Computed values

Compound  Space group  Functional  Nearest neighbours (Pd–Al) [Å]  Nearest neighbours (Ca–Al) [Å]
orthorhombic Al5Pd3Ca2  No. 72  DFT (r2SCAN)  2.51  3.16